DFT results

At the DFT (PBEsol) level, MoTi₂CN₂ (P3m1) (in the unit cell of Ti₂HfCN₂) shows an avg. NN distance rNN of 2.139 Å and an average distance from the Mo site to its 6 nearest neighbors of 2.210 Å.
At the DFT (PBEsol) level, Mg₃Sb₂ (P3̄m1) (-1.5% strain along [112̄0], no Poisson relaxation) shows an avg. NN distance rNN of 2.859 Å, a minimum distance from Mg to its nearest neighbors of 2.810 Å and a distance from Mg to its farthest first-shell neighbor of 3.224 Å.
At the DFT (PBEsol) level, Ga₂S₃ (R3̄c) (remark: doubtful) shows an avg. NN distance rNN of 2.382 Å.
At the rev-vdW-DF2 level, BN (Fmm2) (+3% biaxial strain in the (010) plane, other dimensions held) shows an avg. NN distance rNN of 1.493 Å, a minimum distance from B to its nearest neighbors of 1.493 Å and a distance from B to its farthest first-shell neighbor of 1.494 Å.
According to DFT (PBEsol), zinc-blende AlP (F-43m) (+2.25% shear strain between [001] and [110]) has an avg. NN distance rNN of 2.362 Å, a minimum distance from P to its nearest neighbors of 2.362 Å and a distance from P to its farthest first-shell neighbor of 2.381 Å.
At the DFT (r2SCAN) level, Rh₂LaB₂C (I4/mmm) (in the unit cell of LaNi₂B₂C) shows an avg. NN distance rNN of 1.884 Å and an average distance from the Rh site to its 4 nearest neighbors of 2.131 Å.
According to DFT (PBEsol), gray antimony (Sb) (+1% strain along [11̄00], no Poisson relaxation) has an avg. NN distance rNN of 2.929 Å, a minimum distance from Sb to its nearest neighbors of 2.929 Å and a distance from Sb to its farthest first-shell neighbor of 3.328 Å.
According to DFT (PBEsol), GaAlBa₂Si₂H₂ (Cm) (remark: doubtful) has an avg. NN distance rNN of 2.130 Å and a mean nearest-neighbour (NN) separation for gallium of 1.744 Å.
At the DFT (PBEsol) level, V₃Ge (Pm3̄n) (in the unit cell of V₃Sn) shows an avg. NN distance rNN of 2.523 Å and an average distance from the Ge site to its 12 nearest neighbors of 2.740 Å.
According to DFT (PBEsol), zinc-blende GaAs (F-43m) (+2.4% biaxial strain in the (001) plane, other dimensions held) has an avg. NN distance rNN of 2.491 Å, a minimum distance from Ga to its nearest neighbors of 2.491 Å and a distance from Ga to its farthest first-shell neighbor of 2.491 Å.
According to DFT (PBEsol), IrRu (P4/mmm) (in the unit cell of NbIr) has an avg. NN distance rNN of 2.784 Å and an average distance from the Ru site to its 12 nearest neighbors of 2.803 Å.
At the DFT (PBEsol) level, wurtzite InN (P63mc) (+3.6% uniaxial strain along [11-20], other dimensions held) shows an avg. NN distance rNN of 2.176 Å, a minimum distance from In to its nearest neighbors of 2.176 Å and a distance from In to its farthest first-shell neighbor of 2.184 Å.
According to DFT (PBEsol), RbO₂ (I4/mmm) (in the unit cell of BaO₂) has an avg. NN distance rNN of 1.795 Å and an average distance from the Rb site to its 10 nearest neighbors of 2.742 Å.
According to DFT (PBEsol), zinc-blende CdTe (+3% strain along [001], no Poisson relaxation) has an avg. NN distance rNN of 2.844 Å, a minimum distance from Cd to its nearest neighbors of 2.844 Å and a distance from Cd to its farthest first-shell neighbor of 2.844 Å.
According to DFT (PBEsol), WN (P6₃/mmc) (in the unit cell of NbN) has an avg. NN distance rNN of 2.193 Å and an average distance from the W site to its 6 nearest neighbors of 2.193 Å.
According to DFT (PBEsol), B6O (R-3m) (-3% biaxial strain in the (0001) plane, other dimensions held) has an avg. NN distance rNN of 1.542 Å, a minimum distance from O to its nearest neighbors of 1.447 Å and a distance from O to its farthest first-shell neighbor of 1.447 Å.
At the DFT (r2SCAN) level, TiSiO₄ (F4̄3m) shows an avg. NN distance rNN of 1.649 Å and an average distance from the Ti site to its 4 nearest neighbors of 1.801 Å.
According to DFT (PBEsol), Hf₂CB (R3̄m) (in the unit cell of Hf₂CN) has an avg. NN distance rNN of 2.263 Å and an average distance from the B site to its 6 nearest neighbors of 2.313 Å.
At the DFT (PBEsol) level, IrRhPt2 (P3m1) (on the lattice of IrRhAl2) shows an avg. NN distance rNN of 2.621 Å and an average distance from the Pt site to its first coordination shell of 2.728 Å.
At the DFT (PBEsol) level, Y₂O₃ (P3̄m1) (in the unit cell of La₂O₃) shows an avg. NN distance rNN of 2.395 Å and an average distance from the Y site to its 7 nearest neighbors of 2.506 Å.
According to DFT (PBEsol), GaSc₂N₃ (I4/mmm) (in the unit cell of Sc₂AlN₃) has an avg. NN distance rNN of 2.125 Å and an average distance from the Ga site to its 6 nearest neighbors of 2.170 Å.
According to DFT (PBEsol), zinc-blende AlAs (-2.4% biaxial (110) strain at constant perpendicular cell length) has an avg. NN distance rNN of 2.412 Å, a minimum distance from Al to its nearest neighbors of 2.412 Å and a distance from Al to its farthest first-shell neighbor of 2.424 Å.
According to DFT (PBEsol), LiNi2Si (Fm-3m) (on the lattice of LiCu2Si) has an avg. NN distance rNN of 2.463 Å and an average distance from the Ni site to its 8 nearest neighbors of 2.463 Å.
According to DFT (PBEsol), hexagonal close-packed Os (sheared by +1.5% between the [0001] and [11̄00] axes) has an avg. NN distance rNN of 2.650 Å, a minimum distance from Os to its nearest neighbors of 2.650 Å and a distance from Os to its farthest first-shell neighbor of 2.728 Å.